First-principles data

Formula, Symmetry, System, Method, Remark, Result
PdBi, P6₃/mmc, -, GGA-PBEsol, -, "near-Fermi-level density of states (DOS, window half-width ≈ 0.4 eV) 0.513 states/eV per atom"
In₃Ga₂AlN₆, Cm, -, GGA-PBE, doubtful: it includes the strain energy of another functional's geometry, formation energy from the elements -0.24 eV per atom
In₂GaAlN₄ (11-20) surface, R3m, thickness t = 6.7 Å, GGA-PBE, -, electron affinity 4.42 eV
Al3PSb2, I-4m2, "Se substituting for P, 1 in 5", DFT-LDA, doubtful, total spin moment per cell 0.000 Bohr magnetons; maximum spin magnetic moment on a single atom 0.000 Bohr magnetons